Computed values

| Crystal | Space group | Case | Method | Remark | Defect formation energy [eV] |
|---|---|---|---|---|---|
| V2MnBr6 | C2/m | neutral Br vacancy (next to 3 V), 27-atom cell, from the pure elements | DFT (r2SCAN) | not the ground state; doubtful: it includes the strain energy of another functional's geometry | 3.90 |
| BiCuSeTe | - | neutral Se_Te defect in a sheet, 32-atom supercell, referenced to the pure elements | DFT (r2SCAN) | - | -0.28 |
| AlAgBaGe2 | I-4m2, No. 119 | neutral Al_Ag defect, 25-atom supercell, referenced to the pure elements | hybrid DFT (HSE06) | doubtful: it includes the strain energy of another functional's geometry | 0.20 |
| RuHf2Si2 | C2/m, No. 12 | neutral Vac_Ru defect, 30-atom supercell, referenced to the pure elements | SevenNet-0 (machine-learned potential) | - | 1.79 |
| Ni12Pd2Ge7 | P-6, No. 174 | neutral Vac_Pd defect (site 1 of 2), 42-atom supercell, referenced to the pure elements | hybrid DFT (HSE06) | doubtful: it includes the strain energy of another functional's geometry | 1.62 |
| ThFe4P12 | Im-3 | neutral Li interstitial, 34-atom cell, from the pure elements | DFT-PBEsol | - | 1.84 |
| Pb3Zr5Se | P6_3/mcm, No. 193 | neutral Vac_Se defect, 36-atom supercell, referenced to the pure elements | DFT (LDA) | doubtful: it includes the strain energy of another functional's geometry | 2.51 |
| V3MgO4F4 | Pm, No. 6 | neutral Va_O defect (site 3 of 4), 24-atom supercell, referenced to the pure elements | DFT-PBEsol | - | 4.81 |
| ordered In0.375Ga0.625P0.25As0.75 | C2, No. 5 | neutral Ga_In defect (next to 3 As and 1 P), 32-atom supercell, referenced to the pure elements | hybrid DFT (HSE06) | doubtful: it includes the strain energy of another functional's geometry | -0.28 |
| Si5C | P-4m2, No. 115 | neutral Vac_Si defect (site 2 of 6), carbon-rich, 48 atoms/cell | DFT (LDA) | doubtful: it includes the strain energy of another functional's geometry | 2.73 |
| InAg2Au | I4/mmm, No. 139 | neutral Vac_Au defect, 36-atom supercell, referenced to the pure elements | MACE-MPA-0 (machine-learned potential) | - | 0.69 |
| Mo2ZrN3 | P6_3/mcm, No. 193 | neutral Vac_N defect, 36-atom supercell, referenced to the pure elements | DFT (r2SCAN) | - | 2.79 |
| Cd2SSe | Pm | neutral Se vacancy (site 2 of 3), 24-atom cell, from the pure elements | hybrid DFT (HSE06) | doubtful: it includes the strain energy of another functional's geometry | 2.98 |
| Hf3S2SeTe3 | P31m, No. 157 | neutral Se_Te defect, 27-atom supercell, referenced to the pure elements | r2SCAN+D3(BJ) | - | -0.86 |
| Ga2Cu3Au6 | P-1, No. 2 | neutral Vac_Au defect (next to 6 Au, 4 Cu and 2 Ga), 33-atom supercell, referenced to the pure elements | MS-B86bl | doubtful: it includes the strain energy of another functional's geometry | 0.61 |
| Ti3Pd4 | R-3 | neutral Pd vacancy (8-fold site), 28-atom cell, Ti-rich | r2SCAN+SOC | - | 0.50 |
| Bi3Pd4 | I4/mmm, No. 139 | neutral C_i defect, palladium-rich, 35 atoms/cell | DFT-PBEsol | doubtful | 3.97 |
| AlNiTi2 | I4/mmm, No. 139 | neutral Vac_Al defect, 32-atom supercell, referenced to the pure elements | PET-OMat-S (machine-learned potential) | - | 3.13 |
| ordered MgSn0.5Si0.5N2 | P222_1, No. 17 | neutral Vac_Sn defect, 32-atom supercell, referenced to the pure elements | DFT (r2SCAN) | - | 7.23 |
| GaIn6N7 | R-3, No. 148 | neutral H_i defect, 28-atom supercell, referenced to the pure elements | SevenNet-0 (machine-learned potential) | - | 1.00 |
| ordered Zr0.5Ti0.5CuSi2 | P4mm, No. 99 | neutral Vac_Si defect (next to 4 Si, 2 Ti and 2 Zr), 32-atom supercell, referenced to the pure elements | PET-OMAD-S (machine-learned potential) | - | 2.33 |
| Zn3HgMg2Te6 | P3m1, No. 156 | neutral Vac_Te defect (site 3 of 6), 36-atom supercell, referenced to the pure elements | PBEsol+D3(BJ) | doubtful: it includes the strain energy of another functional's geometry | 1.75 |
| Pd6NbCa | P4/mmm, No. 123 | neutral Vac_Pd defect (next to 2 Ca, 2 Nb and 8 Pd), 32-atom supercell, referenced to the pure elements | AM05 | doubtful: it includes the strain energy of another functional's geometry | 2.07 |
| TiMnAgS4 | Imma, No. 74 | neutral Ti_Mn defect, 28-atom supercell, referenced to the pure elements | hybrid DFT (HSE06) | doubtful: it includes the strain energy of another functional's geometry | -2.42 |